First-principles data

[Bi(C₅H₇O₂)(H₂O)₆]2+ (solvent: water) (square antiprismatic, singlet, ligand bound by 2 carbonyl O; ligand, in any protonation state: acetylacetonate) was studied in B3LYP-D4/C-PCM with 12 explicit outer waters, where its mean bond length from Bi to the ligand's carbonyl O equals 2.358 Å, its mean bond length ⟨Bi–Ow⟩ equals 2.596 Å, its hydrogen-bond number NHB (donor: solute, acceptor: outer waters) equals 11 and its number of hydrogen bonds donated to the solute by outer-shell water molecules equals 6.